LiNi3B2 (space group Cccm); DFT-PBE; net magnetization: 0.00 Bohr magnetons per atom
Ta3Rh5B2 (space group P4/mbm); DFT-PBE; enthalpy of formation: -0.44 eV/atom
Lu2Ge3O6N2 (space group C2/m); DFT-PBE; net magnetization: 0.00 Bohr magnetons per atom
MnTcF6 (space group P2/c); DFT-r2SCAN; mean atomic volume: 13.5 Å³/atom
VIBr (space group Imma); r²SCAN+U; net magnetization: 0.00 Bohr magnetons per atom
MnCo4Al3 (space group Im-3m); DFT-r2SCAN; enthalpy of formation: -0.42 eV/atom
ordered Rb0.5Li0.5NO3 (space group C2); DFT-HSE06; theoretical band gap E_g: 5.54 eV
LiLuTi2O6 (space group R3); DFT-r2SCAN; enthalpy of formation: -3.30 eV/atom
Mn5Co8Al3 (space group R-3m); DFT-r2SCAN; mean atomic volume: 11.6 Å³/atom
tetragonal perovskite PbVO3; r²SCAN+rVV10; highest magnetic moment on any atom: 0.69 Bohr magnetons; saturation magnetic polarisation J_s: 0.00 T; lowest energy among non-FM spin configurations, referenced to FM: -23 meV per magnetic atom
MgVSi2O6 (space group R3); r²SCAN+U; mass density: 4.18 g/cc; formation energy with respect to competing phases: 135 meV atom⁻¹
Na2HgF6 (space group Fm-3m); DFT-r2SCAN; highest magnetic moment on any atom: 0.56 Bohr magnetons; saturation magnetic polarisation J_s: 0.00 T; lowest energy among non-FM spin configurations, referenced to FM: -26.2 meV per magnetic atom
NaBaInP2 (space group Cmc2_1); DFT-PBE; mean atomic volume: 26.4 Å³/atom
In2Te3 (space group Cc); DFT-HSE06; theoretical direct band gap: 1.21 eV; vs experimental value: In2Te3 (F-43m): smallest direct gap 1.14 eV (298 K)
NaIn5Se4S4 (space group F-43m); r²SCAN+rVV10; net magnetization: 0.00 Bohr magnetons per atom
ordered Ba0.5Sr0.5SiO3 (space group P2_1); DFT-HSE06; theoretical band gap E_g: 6.28 eV